clean TiN (100) facet, reaction [C4H3S]* + MoO2Cl2 → Cl* + [C4H3S]MoO2Cl* at a full inhibitor layer of thiophene (bound by thiophene → C4H3S* + ½ H2; 3.9 per nm²), 1.78 nm² cell, gas at 10 Pa / transition-state theory on optB88-vdW//r2SCAN+rVV10 (remark: not checked against measurements; its electronic state is in doubt; with estimated vibrations) / log10 of the forward rate per site in s⁻¹ at 400 °C, ignoring the reverse reaction: 4.2